CsRb3Pb4Br12 [Pm] by DFT (PBEsol) => mean electron mass 0.59 m_e
CsPbBiF6 [P312] by TASK => mean electron mass 1.02 m_e
Ba2RhVO6 [Fm-3m] by DFT (PBEsol) (remark: doubtful: the gap is so narrow that the bands may be inverted) => mean electron mass 0.32 m_e
In4AlP5 [Imm2] by HISS => mean electron mass 0.13 m_e
Cs6AgAuO2 [P-6m2] by EV93 => mean electron mass 0.60 m_e
GaAsO3 [R3m] by SCAN => mean electron mass 0.37 m_e
Ba2SeH2 [P-3m1] by hybrid DFT (HSE06) => mean electron mass 0.64 m_e
ZnSnBr6 [R-3] by mTASK => mean electron mass 0.54 m_e
Ba3SSe2 [Immm] by TM (remark: doubtful) => mean electron mass 0.42 m_e
Ag2ZnSiSe4 [Pc] by DFT (r2SCAN) => mean electron mass 0.14 m_e
Ca3MoO6 [C2/m] by DFT (PBEsol) => mean electron mass 1.13 m_e
beta-SrCN2 [R-3m] by DFT (PBEsol) => mean electron mass 0.58 m_e
Sr3Ca3As4P2 [P-62m] by DFT (r2SCAN) => mean electron mass 0.23 m_e
Cu2ZnSnSe2S2 [Pmn2_1] by mTASK => mean electron mass 0.15 m_e
CsAuMnTe2 [Cmme] by DFT (r2SCAN) (remark: not the ground state; doubtful) => mean electron mass 0.89 m_e
BaH2CdO2Cl2 [P3m1] by rev-vdW-DF2 => mean electron mass 0.44 m_e
RbGaC2O6 [R-3] by DFT (PBEsol) => mean electron mass 1.11 m_e
RbCd2BO3Br2 [R32] by DFT (PBEsol) => mean electron mass 0.45 m_e
Na2ZnSnTe4 [I-4] by DFT (PBEsol) => mean electron mass 0.21 m_e
AuBiO4 [I-4] by hybrid DFT (HSE06) => mean electron mass 0.56 m_e
YAgSeTe [R-3m] by rMS-RPBEl => mean electron mass 0.57 m_e
RbLi5H4At2 [C222] by hybrid DFT (HSE06) => mean electron mass 0.78 m_e
YSc3In2N6 [P2/m] by DFT (r2SCAN) => mean electron mass 0.32 m_e
Li6Au2IBr3 [C2] by DFT (r2SCAN) => mean electron mass 0.52 m_e
TlCdRhBr6 [P312] by rMS-RPBEl => mean electron mass 1.06 m_e
MgHg3O4 [Cmcm] by DFT (PBEsol) => mean electron mass 0.32 m_e
KLi2Sb [R-3m] by hybrid DFT (HSE06) => mean electron mass 0.23 m_e
orthorhombic perovskite YGaO3 by DFT (LDA) => mean electron mass 0.47 m_e
Ba4PTe2I [I4/mmm] by DFT (PBEsol) => mean electron mass 0.33 m_e
MgZnGe2As4 [Pc] by rev-vdW-DF2 => mean electron mass 0.04 m_e
YCoH6 [R-3m] by hybrid DFT (HSE06) => mean electron mass 0.62 m_e
Y2GeMoO8 [I-4] by LMBJ => mean electron mass 3.27 m_e